Simulation summary

Be1 Mg1 Te4 Zn2 [I-4, #82] by HSE06 hybrid DFT -> calculated band gap 2.84 eV